DFT (r2SCAN) predicts that Cu segregated at the Σ5 (210)[001] symmetric tilt grain boundary in fcc Rh (solute swapped for a Rh atom 3.6 Å from the plane of the boundary, one per 0.81 nm² of boundary area) (remark: this method missed its lab check) has a segregation energy from a substitutional site in bulk Rh (negative if bound) of -0.13 eV.